compound & case & method & remark & initial-state Si 2p binding-energy shift caused by the defect (one atom 0.0 Å from the defect's centre) [eV] & initial-state Si 2p binding-energy shift caused by the defect (one atom 2.4 Å from the defect's centre, the lower in value of 2 sorts there) [eV] & initial-state Si 2p binding-energy shift caused by the defect (mean over 2 atoms 2.4 Å from the defect's centre, the higher in value of 2 sorts there) [eV] & initial-state O 1s binding-energy shift caused by the defect (one atom 3.2 Å from the defect's centre) [eV] & initial-state O 1s binding-energy shift caused by the defect (one atom 3.3 Å from the defect's centre) [eV] & initial-state O 1s binding-energy shift caused by the defect (one atom 3.5 Å from the defect's centre) [eV] \\
\hline
SiO$_2$ on (001) silicon (model 3) & Si dangling bond (backed by three Si) (charge -1; 0.6 Å into the Si from the interface; nearest its centre are Si at 0.0 Å, Si at 2.4 Å and Si at 2.4 Å) in a stack & PBEsol on HSE06 geometries & atoms' shifts narrowly missed their lab check; one small model of the interface & -1.00 & -0.55 & -0.47 & -0.31 & -0.49 & -0.31 \\